Simulation summary

Zr at the Σ3 (111)[1-10] symmetric tilt grain boundary in fcc Cu, one solute atom per 0.66 nm²
functional: PBEsol
remark: the same calculation in r2SCAN missed its lab check
segregation energy from a substitutional site in bulk Cu (negative if bound) (most stable site): 0.04 eV